First-principles data

According to r²SCAN, MoAl₅ in C2/m has an enthalpy of formation of -0.13 eV per atom.
According to r²SCAN, Ba3In2N4 in Pnna has a computed E_gap of 1.49 eV.
At the a fit to the RPA's screening (on r2SCAN's bands) level, CsAgH2 in P4/mmm shows an inverse screening length of 1.15 Å⁻¹.
At the Boltzmann equation in PET-OMAD (on a structure that the potential relaxed and DFT didn't) level, CuNbSe2 in P63mc (temperature: 300) shows a cutoff MFP giving half of the total lattice thermal conductivity at 300 K by the BTE with a machine-learned force field of 96.3 nm.